Crystal; Symmetry; Functional; Largest persistent d-electron local moment in the paramagnet [μ_B]; max. instantaneous d moment [μ_B]; Quasiparticle mass renormalization
MnSbTe; P2_1/c; PBEsol+DMFT; 1.702; 2.417; 3.799